Calculations on the (100) surface of In2GaAs3 (space group I-4m2) (8.4 Å film) with HSE06 yield a VBM depth below vacuum of 5.3 eV.